Computed values

the reaction Al(CH3)3Cl* → Al(CH3)3* + Cl* on Ru(0001)
functional: harmonic transition-state theory on r²SCAN+rVV10//rev-vdW-DF2
remark: the same calculation in rev-vdW-DF2 missed its lab check on barriers; a bond is so stretched that an adsorbate may be little more than its pieces; the barrier may be far too high, as the path may not begin at the reactant's lowest pose; further bonds break past the saddle
log10 of the forward rate constant in s⁻¹ (200 °C): -3.9
log10 of the forward rate constant in s⁻¹ (300 °C): -0.7
log10 of the forward rate constant in s⁻¹ (400 °C): 1.6

reaction of adsorbed MoO2Br2 with adsorbed BH2 to form adsorbed MoO2Br and BH2Br on Mo(111)
functional: harmonic transition-state theory on r²SCAN+rVV10//rev-vdW-DF2
remark: the same calculation in rev-vdW-DF2 missed its lab check on barriers; only an estimate, as no saddle converged; a reactant or product has no intact minimum
log10 of the forward rate constant in s⁻¹ (200 °C, per site at unit coverages): -5.7
log10 of the forward rate constant in s⁻¹ (300 °C, per site at unit coverages): -2.5
log10 of the forward rate constant in s⁻¹ (400 °C, per site at unit coverages): -0.2